formula, case, method, remark, reaction energy (electronic) [eV], Gibbs free energy of reaction at 200 °C and 1 bar partial pressure of each gas [eV], Gibbs free energy of reaction at 300 °C and 1 bar partial pressure of each gas [eV], Gibbs free energy of reaction at 400 °C and 1 bar partial pressure of each gas [eV]
the reaction Co(acac)3(g) + 2/3 Si3H8(g) → CoSi2(s) + 3 CH3CCH(g) + 6 CO(g) + 43/6 H2(g), acac: acetylacetonate, rev-vdW-DF2, "this method missed its lab check, putting depositions too far uphill", 13.15, 1.35, -0.74, -2.83
reaction Ti(N(CH3)2)4(g) → Ti(s) + 4 HCN(g) + 2 H2(g) + 4 CH4(g), -, r2SCAN+rVV10//rev-vdW-DF2, "this method missed its lab check, putting depositions too far uphill", 7.66, 0.61, -0.65, -1.91
reaction Cu(hfac)2(g) + 4 H2O(g) → Cu(s) + Hhfac(g) + 3 CO2(g) + C2H2(g) + 6 HF(g), "Hhfac: hexafluoroacetylacetone (enol), hfac: hexafluoroacetylacetonate", r2SCAN+rVV10//rev-vdW-DF2, "this method missed its lab check, putting depositions too far uphill", 0.53, -4.18, -5.08, -5.98
the reaction Nb(CH3O)5(g) + 2 SiCl4(g) + 3/2 H2(g) → NbSi2(s) + 5 HCHO(g) + 8 HCl(g), -, rev-vdW-DF2, "this method missed its lab check, putting depositions too far uphill", 13.44, 6.68, 5.48, 4.28
reaction RuCp2(g) + 6 AlH3(N(CH3)3)(g) → RuAl6(s) + 6 N(CH3)3(g) + 5 C2H4(g) + 4 H2(g), -, RPBE//rev-vdW-DF2, "this method missed its lab check, putting depositions too far uphill", -4.30, -9.29, -10.40, -11.50
reaction Ru(hfac)2(CO)2(g) + 6 N2O(g) → Ru(s) + 5 CF2O(g) + 7 CO(g) + 6 N2(g) + 2 HF(g), hfac: hexafluoroacetylacetonate, optB88-vdW//rev-vdW-DF2, "this method missed its lab check, putting depositions too far uphill", -6.84, -18.06, -20.17, -22.29
reaction MoCl5(g) + 9 SiH2I2(g) → MoSi2(s) + 9/2 SiI4(g) + 5/2 SiCl2(g) + 9 H2(g), -, optB88-vdW//rev-vdW-DF2, "this method missed its lab check, putting depositions too far uphill", -1.01, -3.96, -4.50, -5.05
formation of Ti₅Si₃(s) + 23 CH₃NCH₂(g) + 20 SiH₃I(g) + 16 H₂(g) from 5 TiI₄(g) + 23 SiH₃N(CH₃)₂(g), -, RPBE//rev-vdW-DF2, "this method missed its lab check, putting depositions too far uphill", 30.88, 6.30, 2.11, -2.09
"deposition of one formula unit of solid MoN from one MoF₅(g) and 5/3 NH₃(g), releasing 1/3 N₂(g) and 5 HF(g)", -, RPBE//rev-vdW-DF2, "this method missed its lab check, putting depositions too far uphill", 1.57, -0.06, -0.35, -0.66
overall reaction ZrCl₄(g) + 4 SiH₄(g) = ZrSi₂(s) + 2 SiCl₂(g) + 8 H₂(g), -, optB88-vdW//rev-vdW-DF2, "this method missed its lab check, putting depositions too far uphill", 3.15, 0.13, -0.43, -1.01
reaction 2 MoCl5(g) + 10/3 (CH3)2NNH2(g) → Mo2N(s) + 10/3 CH3NCH2(g) + 7/6 N2(g) + 10 HCl(g), -, r2SCAN+rVV10//rev-vdW-DF2, "this method missed its lab check, putting depositions too far uphill", 2.88, -4.55, -5.82, -7.10
reaction Ni(acac)2(g) → Ni(s) + 5/2 C2H4(g) + 4 CO(g) + CH4(g), acac: acetylacetonate, optB88-vdW//rev-vdW-DF2, "this method missed its lab check, putting depositions too far uphill", 5.53, 0.07, -0.95, -1.95
reaction ZrCpCl3(g) + 2 [AlCl3]2(g) + 13/2 H2(g) → ZrAl3(s) + AlCl3(g) + CpH(g) + 12 HCl(g), -, rev-vdW-DF2, "this method missed its lab check, putting depositions too far uphill", 15.15, 11.91, 11.24, 10.58
overall reaction 5 MoO₂Cl₂(g) + 3 SiCl₄(g) + 21 H₂(g) ⟶ Mo₅Si₃(s) + 22 HCl(g) + 10 H₂O(g), -, rev-vdW-DF2, "this method missed its lab check, putting depositions too far uphill", 8.35, 7.07, 6.41, 5.80
reaction Ti(CH3CH(CH3)O)4(g) + 5 AlH(CH3)2(g) → TiAl(s) + 4 Al(CH3CH(CH3)O)(CH3)2(g) + 3/2 H2(g) + 2 CH4(g), -, r2SCAN+rVV10//rev-vdW-DF2, "this method missed its lab check, putting depositions too far uphill", -3.87, -4.02, -4.11, -4.19
Pt(s) formation from PtF₆(g) and 3 HCOOH(g) with 3 CO₂(g) and 6 HF(g) as by-products, -, rev-vdW-DF2, "this method missed its lab check, putting depositions too far uphill", -8.53, -11.80, -12.44, -13.08
reaction TaH3Cp2(g) + 2/3 Si3H8(g) → TaSi2(s) + 2 CpH(g) + 19/6 H2(g), -, rev-vdW-DF2, "this method missed its lab check, putting depositions too far uphill", -0.78, -2.85, -3.26, -3.68
reaction Co(tmeda)Cl2(g) + 4/7 N2O(g) → Co(s) + 6/7 tmeda(g) + 2/7 HCN(g) + 4/7 CO(g) + 4/7 N2(g) + 2 HCl(g), tmeda: tetramethylethylenediamine, RPBE//rev-vdW-DF2, "this method missed its lab check, putting depositions too far uphill", 0.36, -1.88, -2.27, -2.66
the reaction 13 Al(C2H5)3(g) + 5 Ni(CH2CHCH2)2(g) → Ni5Al3(s) + 10 Al(CH2CHCH2)(C2H5)2(g) + 19/2 C2H4(g) + 19/2 C2H6(g), -, r2SCAN+rVV10//rev-vdW-DF2, "this method missed its lab check, putting depositions too far uphill", -7.84, -14.15, -15.43, -16.65
reaction Sc(Me-amd)Cp2(g) + 4 Al(CH3)3(g) → Al3Sc(s) + AlCp(g) + 19/2 C2H4(g) + 2 HCN(g) + 5 H2(g), "Me-amd: N,N'-dimethylacetamidinate", optB88-vdW//rev-vdW-DF2, "this method missed its lab check, putting depositions too far uphill", 13.38, 4.96, 3.46, 1.97
reaction Cu(hfac)(vtms)(g) + 2 Al(CH3)3(g) → CuAl2(s) + vtms(g) + 11/16 CF2CCHCCF(g) + 63/16 CH3F(g) + 2 CO(g) + 13/8 CH4(g), "hfac: hexafluoroacetylacetonate, vtms: vinyltrimethylsilane, SiC5H12", RPBE//rev-vdW-DF2, "this method missed its lab check, putting depositions too far uphill", 3.18, -1.22, -2.10, -2.96
reaction 3 MoF6(g) + 7 SiH3CH3(g) → Mo3Si(s) + 6 SiF3CH3(g) + 21/2 H2(g) + CH3(g), -, RPBE//rev-vdW-DF2, "this method missed its lab check, putting depositions too far uphill", -17.97, -22.23, -23.04, -23.87
reaction 7 HfSi(s) + SiH3N(CH3)2(g) → 4 HfSi2(s) + 2 HfC(s) + HfN(s) + 9/2 H2(g), -, optB88-vdW//rev-vdW-DF2, not checked against measurements, -2.41, -4.95, -5.31, -5.69
reaction Mo(N(CH3)2)4(g) → Mo(s) + 8/3 CH3NCH2(g) + 2/3 N2(g) + 8/3 CH4(g), -, r2SCAN+rVV10//rev-vdW-DF2, "this method missed its lab check, putting depositions too far uphill", 0.40, -3.54, -4.28, -5.01